r²SCAN run on MgNiZn [Imma], at 9 GPa finished: density of states within about 0.2 eV of the Fermi level = 0.393 states/eV per atom
LDA run on monoclinic Zr₂TiPtSi₄ [Pm], (001) biaxial strain, ε = -3% finished: density of states within about 0.2 eV of the Fermi level = 0.497 states/eV per atom
LDA run on tetragonal ordered InP₀.₅As₀.₅ [P-4m2] finished: volume = 26 Å³/atom
r²SCAN run on cubic Ni₂AuSn [Fm-3m] (remark: without LO-TO splitting) finished: top optical phonon = 195 cm-1